First-principles data

Q: What does r2SCAN+rVV10 give for the TmS2(111) surface (P4/nmm)?
A: The work function is 4.7 eV.

Task: estimate the r²SCAN result for ordered Zr0.5Ti0.5RuRhAl (R-3m).
Answer: mean free path above which phonons carry half of the heat at 300 K (Boltzmann transport, r²SCAN) 52.2 nm and 4ph scattering rate Γ_4ph normalised by the total rate for heat-carrying modes at 300 K (BTE with r2SCAN force constants) 3.0 %

Task: estimate the HSE06 result for Ru4MoNb3Li3Ge4 (Cm).
Answer: net magnetization 0.0 μB per atom

Task: estimate the r²SCAN result for AlCeBO5 (C2/c).
Answer: D_calc 5.44 g cm⁻³ and cohesive energy per atom 6.66 eV atom⁻¹

Q: What does r2SCAN+U give for KMn2FeO6 (C2/m) (temperature: 300)?
A: The four-phonon contribution to the total scattering rate of heat-carrying phonons at 300 K (BTE, r2SCAN+U) is 12.0 % and the MFP above which phonons contribute half of κL at 300 K from the Boltzmann transport equation with r²SCAN+U is 22.3 nm.

Task: estimate the PBEsol result for VTi4C5 (I4/m).
Answer: modulus of elasticity in shear 201 GPa and modulus of elasticity in tension 486 GPa

Q: What does r²SCAN give for FeCoN2 (P-4m2)?
A: The bulk modulus K is 145 GPa.

Q: What does r²SCAN give for the (20-1) surface of Nb5TcNi2B6 (Cm) (no spin)?
A: The surface formation energy is 3.2 J/m².

Task: estimate the an optimally tuned hybrid (PBE-based, with a spin-orbit correction) result for PtGeS (Pca21).
Answer: calculated Eg^dir − Eg (optimally tuned hybrid) 0.54 eV

Task: estimate the r²SCAN result for Ga2CrV (Fm-3m).
Answer: D_calc 6.90 g cm⁻³, cohesive energy per atom 3.64 eV atom⁻¹ and electronic DOS g(EF) 0.385 per eV per atom

Q: What does r²SCAN give for W4AlLiSi7N16 (R3m)?
A: The modulus of elasticity in shear is 73 GPa and the modulus of elasticity in tension is 184 GPa.

Q: What does r²SCAN give for NbLiB4 (Immm) (spin-orbit: if heavy)?
A: The logarithmic average phonon frequency ω_log in r2SCAN, including any spin-orbit correction is 45.5 meV, the clean-limit London penetration depth (r2SCAN, with any spin-orbit correction) is 46 nm, the ξ_clean (r²SCAN, incl. spin-orbit coupling correction, if any) is 595 nm, the spread of the SC gap Δ(k) over the FS (r2SCAN, incl. any SOC correction) is 90 % and the electron–phonon coupling constant times mean square phonon energy (r2SCAN, including any spin–orbit correction) is 1420 meV².